LaMo2Si2C in P4/mmm by LDA => energy of formation -0.5 eV per atom
SrThBr6 in R-3, +2% biaxial strain in the (0001) plane by PET-OMat-S+D3(BJ) (machine-learned potential) => energy relative to the unstrained cell 2.074 meV/atom, mean in-plane stress, positive in tension 0.421 GPa
W3N in P6322 by r2SCAN => density 17.76 g/cm³, mean distance to the nearest neighbour 2.093 Å, lattice constant a 5.079 Å, lattice constant c 4.733 Å, mean distance from the W site to its 2 nearest neighbours 2.093 Å
Ti2Ta2Ru in I4/mmm by PET-OMat-S (machine-learned potential) => elastic constant C44 53.65 GPa, Poisson's ratio (Hill average) 0.390, longitudinal speed of sound in a polycrystal 4.490 km/s, transverse speed of sound in a polycrystal 1.910 km/s, elastic Debye temperature 252.5 K
CaLaZr2O6 in R32 by r2SCAN => computed band gap 0.0 eV
ordered Sn0.25Ge0.375Si0.375 in R3m by r2SCAN => density of states within about 0.2 eV of the Fermi level 0.017 states/eV per atom
Pt4Ni6LiAu in I4/mmm by PBEsol+DMFT => largest lasting moment of a d shell in the paramagnet 0.342 μB, largest instantaneous moment of a d shell 1.065 μB, mass enhancement of the quasiparticles 1.875
Ru2PtPd in P4/mmm by HSE06 (remark: without LO-TO splitting) => top optical phonon 215 cm⁻¹
ZrPtSn in F-43m by HSEsol => computed smallest direct gap 2.145 eV
Cd4ZnSeTe4 in I-4m2, -2.25% (001) biaxial strain, out-of-plane dimension fixed by r2SCAN => energy relative to the unstrained cell 10.15 meV/atom, mean in-plane stress, positive in tension -2.341 GPa
Ti3InN in Pm-3m, +1% biaxial strain in the (001) plane by PBEsol+DMFT => computed band gap 0.0 eV
kesterite-type Li2CuPS4 by SCAN+rVV10 => energy of formation -0.9 eV per atom
Ca4GeTe5 in I4/mmm by r2SCAN (remark: doubtful) => mean electronic relative permittivity 10.92, long-wavelength refractive index (mean over directions) 3.305
Ca2Ir2GaSi in P4mm by PET-MAD-S 1.6 (machine-learned potential) (remark: without LO-TO splitting) => top optical phonon 352 cm⁻¹
Ba2AlBiO6 in Fm-3m by PBEsol => bulk modulus 141 GPa
Ca4AuCu in I422, (001)-plane biaxial strain: +1% by HSE06 => volume 30 Å³ per atom